DFT results

| Formula | Space group | System | Theory | Remark | Result |
|---|---|---|---|---|---|
| ZrTa3C4 | C2/m | - | PET-OMAD-S (machine-learned potential) | without LO-TO splitting | highest zone-center phonon frequency 688 cm⁻¹ |
| CeHI2 | P63/mmc | - | r2SCAN+D3(BJ) | - | density of states within about 0.2 eV of the Fermi level 2.893 states/eV per atom; spin polarisation near the Fermi level 100 %; largest spin moment on one atom 0.929 μB |
| SnZr2B | R-3m, no. 166 | - | PBEsol+SOC | - | density of states within about 0.2 eV of the Fermi level 0.310 states/eV per atom |
| V2CSb | P63/mmc, no. 194 | - | PBEsol+DMFT | - | largest lasting moment of a d shell in the paramagnet 0.267 μB; largest instantaneous moment of a d shell 1.828 μB; mass enhancement of the quasiparticles 1.281 |
| Sn4Au4Sr3Ba | C2/m, no. 12 | - | WC | doubtful: it includes the strain energy of another functional's geometry | formation energy -0.72 eV per atom |
| C2H9N4O4P | Cc | - | HISS | - | computed band gap 7.20 eV |
| PbCaBa | P4/nmm, no. 129 | - | PBEsol | - | formation energy -0.62 eV per atom |
| Al2Ga3N4P | R3m, no. 160 | under uniaxial strain of -1.2% in the [0001] direction | r2SCAN | - | computed band gap 0.00 eV |
| Pd3Co2Fe2 | R3m, no. 160 | - | HSEsol | - | computed band gap 0.00 eV |
| PdMoS4 | P21/c, no. 14 | constrained to the MoPdSe4 lattice | r2SCAN | - | density of states within about 0.4 eV of the Fermi level 0.597 states/eV per atom |
| PdNiRh4Hf2 | Cmmm, no. 65 | - | PET-OMat-S (machine-learned potential) | - | formation energy -0.71 eV per atom |
| Ca2IrInO6 | C2/m | - | LDA | doubtful: it includes the strain energy of another functional's geometry | formation energy -2.34 eV per atom |